At the DFT-PBEsol level, the band of the symmetric Mo-Cl stretch of Cl bonded to Mo (one mode per cell) at the reacting site before the step O-MoCl4* + AlEt3 → O-MoEtCl3* + AlEt2Cl (earlier: MoCl5 binds at O-H and loses Cl as HCl) on α-cristobalite SiO₂(101) surface with 4.9 single silanol groups per nm² (1.6 nm² cell) (remark: such values missed their lab check in r2SCAN+rVV10) shows a harmonic frequency of 404 1/cm.